DFT results

Li2AgSn2, slab cut parallel to the (001) plane, approximately 10 Å thick, indexed in the ordered unit cell, with Cd on the outermost Li sites | LDA | work function Φ: 4.58 eV
hexagonal InAlO3 [P63/mmc], neutral O vacancy (3-fold site), 30 atoms per supercell | r2SCAN | computed widest DOS gap near the Fermi level E_F: 1.300 eV | computed HOMO-LUMO gap: 1.300 eV
(100) orthorhombic ordered Mg0.5Zn0.5F2 surface [Cmmm], 13.4 Å thick | HSE06@PBE | EA: 4.26 eV
cubic YCu [Pm-3m], Ag at the Cu position, 1 in every 16 substituted | PBEsol | lattice parameter a: 3.436 Å | avg. dopant–NN distance (8 neighbors): 3.030 Å | atomic volume change ΔΩ/Ω_0: 0.938 %
(11-20) hexagonal Cu2CdSn surface [P-6m2], 4.2 Å thick | PET-MAD-S 1.6 (machine-learned potential) | surface formation energy: 0.93 J/m2
monoclinic B3N2P [Cm], neutral B on the P site (site 2 of 2), 36-atom supercell, elemental reference states | PBE+D3(BJ) (remark: doubtful: it includes the strain energy of another functional's geometry) | ΔE_f: 0.20 eV
rhombohedral ZnGeBr6 [R3], atomically thin sheet, thickness of 5 layers | PBEsol+D3 (remark: doubtful) | IP: 6.79 eV
tetragonal Mg2AsH [P4/mmm], neutral native H interstitial, 32 atoms per supercell | PBEsol | maximum host-atom displacement: 0.993 Å
ordered GeSe0.75Te0.25, Li at the Ge position (next to 2 Se and 1 Te) in a sheet, 1 in every 16 substituted | WC (remark: doubtful: the k-mesh, or the interpolation on it, may be too coarse) | computed widest DOS gap near the Fermi level E_F: 0.815 eV | computed HOMO-LUMO gap: 0.000 eV
InGa2Al2As5 [R3m], (11-20) surface, 8.2 Å film | PBEsol | IP: 5.13 eV
In3Sb3Se4S2Te3, atomically thin sheet | LDA (remark: doubtful: it includes the strain energy of another functional's geometry) | ΔH_f: -0.31 eV per atom
rhombohedral ordered AlP0.4As0.6 [R3m] | r2SCAN | electron effective mass m*: 0.33 m_0
rhombohedral ZnSiO3 [R32], Al at the Si position, 1 in every 8 substituted | vdW-DF-C09 (remark: doubtful) | total magnetization of the cell: 0.000 μ_B | maximum atom-resolved spin moment: 0.000 μ_B
portlandite CaH2O2, atomically thin sheet, thickness of 2 layers | PBE+D3(BJ) | electron effective mass m*: 0.78 m_0
trigonal ZrSSe [P3m1], neutral S on the Se site (site 1 of 3), 36-atom supercell, elemental reference states | PBE+D3(BJ) | ΔE_f: -0.53 eV
(110) tetragonal MnCo2Pd surface [P4mm], 5.8 Å thick | PBE | mean density of states in a window of roughly ±0.2 eV centred on E_F: 0.992 states/eV per atom | near-E_F spin polarization: -68.36 % | maximum atom-resolved spin moment: 3.961 μ_B
trigonal ordered In0.5Ga0.5Sb [P3m1] | PET-OMAD-S (machine-learned potential) | VRH shear modulus G: 20.94 GPa | Hill-averaged Young's modulus: 54.18 GPa | elastic tensor component C11: 70.82 GPa | elastic tensor component C12: 31.71 GPa | elastic tensor component C13: 24.90 GPa | elastic tensor component C33: 89.76 GPa
(11-20) rhombohedral ordered LiTa0.5Nb0.5O3 surface [R-3], 5.2 Å thick | PBE | IP: 6.96 eV
(100) orthorhombic TiVO4 surface [Cmmm], 9.8 Å thick | PBE | work function Φ: 5.96 eV
(001) orthorhombic SrZnO2 surface [Pnma], 16.9 Å thick | HSE06@PBE | IP: 6.71 eV
(10-10) hexagonal ordered Sn0.5Ge0.5 surface [P63/mmc], 17.8 Å thick | LDA | work function Φ: 4.43 eV
orthorhombic ordered Hf0.25Zr0.5Ti1.25N [Amm2] | PET-OMat-S (machine-learned potential) | ΔH_f: -1.31 eV per atom
2H-TaS2, atomically thin sheet, thickness of 2 layers | LDA | mean density of states in a window of roughly ±0.2 eV centred on E_F: 0.754 states/eV per atom
BiSbTeSe2, atomically thin sheet | RPBE (remark: doubtful) | IP: 5.45 eV